{"formula": "Ga6As3P2Sb", "sg": "Cm", "case": "uniaxial [001] strain of +3%", "xc": "DFT-r2SCAN", "maximum first-shell bond length around arsenic [Å]": 2.617, "average lateral strain [%]": -0.609}
{"formula": "RbOsF6", "sg": "R-3m", "xc": "PBEsol+U+SOC", "maximum spin magnetic moment on a single atom [μB]": 2.026, "maximum on-site orbital magnetic moment (absolute value) [μB]": 0.148}